Computed values

Compound & Case & Theory & Result \\
\hline
first intermediate in the aqueous cleavage of the Si-O bond of SiH(SiH3)2-OH (a cluster model of silicon) by water & 3 further explicit waters, in pure water, associative path; at this point: adduct & ωB97M-V/SMD//B3LYP-D4 & Si(central)–O(leaving) Wiberg index 0.60; charge of the central Si in Knizia's intrinsic atomic orbital scheme 0.79 e; IAO charge on the leaving O -0.82 e \\
intermediate in the aqueous cleavage of the Si-C bond of SiF3-CH3 (a cluster model of a low-k organosilicate) by water & 1 further explicit water, in pure water, associative path; at this point: adduct & ωB97M-V/SMD//B3LYP-D4 & Wiberg index of the Si–O bond just formed 0.33 \\
first transition state in the aqueous cleavage of the Si-O bond of SiF3-OZr(OH)3 (a cluster model of a silicate of Zr) by acid hydrolysis with H3O⁺ & 3 further explicit waters, etchant at 1 mol/L, associative path; at this point: Si-O forms and H transfer & ωB97M-V/SMD//B3LYP-D4 & Si(central)–O(leaving) Wiberg index 0.77; charge of the central Si in Knizia's intrinsic atomic orbital scheme 2.01 e; IAO charge on the leaving O -0.96 e; Wiberg index for the partially formed Si-O bond 0.43 \\
intermediate in the aqueous cleavage of the Si-O bond of Si(CH3)2(OH)-OH (a cluster model of a low-k organosilicate) by OH⁻ & 3 further explicit waters, etchant at 1 mol/L, associative path; at this point: adduct & ωB97M-V/SMD//B3LYP-D4 & Si(central)–O(leaving) Wiberg index 0.48; charge of the central Si in Knizia's intrinsic atomic orbital scheme 1.66 e; IAO charge on the leaving O -0.94 e \\